With r²SCAN, we obtain for an excess Ir atom in non-crystalline Na₂Si₂O₅ (defect charge 0, ensemble average over cells) (remark: not checked against measurements; a learned potential made the glass) an overall barrier to travel 10 Å from the most stable position of 2.64 eV.